Calculated properties

Formula; Space group; System; Theory; Remark; Result
CaLuSe2; R-3m; -; DFT-r2SCAN; -; "ab-plane electron-phonon resistivity at 300 K 22.36 uOhm cm; e-ph resistivity at 300 K (I ∥ c) 30.85 uOhm cm; electron-phonon coupling constant λ 0.355; conduction-electron mean free path at 300 K 7.378 nm"
NbAu; Cmme; -; DFT-HSE06; -; ΔH_f -0.13 eV atom⁻¹
NaSrSCl; R3m; -; DFT-PBEsol; -; atomic volume 25.6 A^3/atom
ZrIn2Zn; I4/mmm; -; SCAN+rVV10; -; atomic volume 20.2 A^3/atom
ScRhFeCd; F-43m; -; DFT-r2SCAN; -; "D(E) averaged from about 0.2 eV below to about 0.2 eV above E_F 1.382 states/eV per atom; average band velocity magnitude at E_F 1.847 10⁵ m/s; electron spin polarization in an energy window around E_F -64.74 %; highest spin moment of any atom 2.962 μB"
MnAu2Ga; Fm-3m; under uniaxial strain of -1.2% in the [110] direction; DFT-PBEsol; doubtful: a reported test of magnetic order or of stability may not show what is said of it; E(ε) − E(0) -0.092 meV per atom
MgY3C; Pm-3m; -; AM05; -; atomic volume 24.0 A^3/atom
BaZn2P2; P-3m1; on the lattice of SrZn2P2; DFT-PBEsol; -; hole effective mass (harmonic mean over directions) 0.232 mₑ
CsKAsH; P3m1; -; B1WC; without LO-TO splitting; ω_max(Γ) 1940 1/cm
TaAu5; C2/m; at 3 GPa; DFT-HSE06; -; atomic volume 17.3 A^3/atom
Pb4SnSe3Te2; R3m; -; GW (G₀W₀@r2SCAN); -; computed minimum direct energy gap 0.684 eV
CsKNaAu3Bi2; R3m; -; DFT-PBEsol; -; conduction-band effective mass 0.06 mₑ
Hf2ZrMoN4; Pmmm; -; SevenNet-l3i5 (machine-learned potential); -; "G_Hill 76.93 GPa; VRH Young's modulus 209.9 GPa; ν (Hill average) 0.364; longitudinal acoustic velocity (polycrystalline average) 5.771 km/s; transverse elastic wave velocity in the polycrystal 2.668 km/s; Debye temperature (elastic) 396.1 K"
Ca4As2HI; R-3m; -; PBEsol+D3; -; atomic volume 24.6 A^3/atom
Hf3MoRu2; P4/mmm; -; SCAN; -; ΔH_f -0.62 eV atom⁻¹
GaMoO4F; P4/nmm; at 4 GPa; DFT-HSE06; -; atomic volume 12.7 A^3/atom
Pb3Zr2HfO9; P3m1; -; SevenNet-0+D3(BJ) (machine-learned potential); without LO-TO splitting; ω_max(Γ) 774 1/cm
SnSi3; Pmm2; -; PET-MAD-S 1.6 (machine-learned potential); -; atomic volume 23.4 A^3/atom
LiBa2TiO6; Fm-3m; -; r2SCAN+SOC; -; "D(E) averaged from about 0.2 eV below to about 0.2 eV above E_F 0.675 states/eV per atom; highest spin moment of any atom 0.468 μB; largest magnitude of the atomic orbital moment μ_L 0.008 μB"
In2Ga3P2Sb3; R3m; -; PET-OMAD-S (machine-learned potential); -; atomic volume 27.2 A^3/atom
Pb2Ge3C; Cm; at 4 GPa; r2SCAN+rVV10+SOC; -; atomic volume 22.3 A^3/atom
Ta5V; P2/m; -; DFT-PBEsol; -; "length of lattice vector a 4.584 angstrom; lattice parameter b 3.231 angstrom; lattice parameter c 7.210 angstrom; theoretical density 15.64 g/cm^3; nearest-neighbor distance averaged over all atoms 2.758 angstrom; mean bond length at the V site for 8-fold coordination 2.763 angstrom"
In2B3Sb5; R3m; -; DFT-r2SCAN; -; ΔH_f 0.36 eV atom⁻¹
VTa3CN3; P3m1; -; DFT (LDA); -; ΔH_f -1.22 eV atom⁻¹